When the reaction B-C + CH3OH → B-OCH3 + H-C of one molecule with one B-C bond in a-SiBCN (8 at.% H, Si₂₈B₂₄N₅₄C₈H₁₀ supercell) (one typical bond, r(B–C) = 1.6 Å, CN(attacked B) = 2 N + 1 C, CN(leaving C) = 4 B, θ at C = 108°, 118°, 119° relative to the bond) is calculated with r2SCAN on r2SCAN+rVV10 geometries (remark: not checked against measurements; the glass is a bond-switching model; this glass's gap and easiest reactions may be those of defects), the pre-reactive complex energy relative to the separated reactants (free molecule and empty glass) is -0.46 eV.